DFT results

When Ta$_5$W [P$\bar{3}$m1, #164] (at 8 GPa) is calculated with rSCAN, the density of states N(E) averaged over approximately E$_F$ ± 0.2 eV is 1.060 states/eV per atom.